Simulation summary

second transition state for Y–O bond cleavage in YF2(H2O)-OY(OH)2(H2O) (Y2O3 cluster model) by H3PO4 in aqueous solution, 3 further explicit waters, etchant at 1 mol/L, a path on which the metal first binds the new group; at this point: Y-O forms by ωB97M-V/SMD//B3LYP-D4 => Y–O(leaving group) Wiberg bond index 0.41, partial charge on the central Y from IAO population analysis 1.44 e, charge of the departing O atom in the intrinsic atomic orbital basis -0.84 e, Wiberg index of the developing Y···O bond 0.11